Q: What does r²SCAN give for TiAl3 (I4/mmm) (D022 structure, in shear on (010) along [100], other stresses relaxed) (remark: not checked against measurements)?
A: The engineering shear strain at the peak stress is 24.5 %.

Q: What does RPBE give for niobium(III) nitride (Fm-3m, #225) (sheared along [1-10] on (111), cell otherwise free to relax) (remark: not checked against measurements; in r2SCAN the structure is unstable, or nearly so, even before it's strained; earlier instabilities weren't tested)?
A: The engineering shear strain at the peak stress is 10.5 %.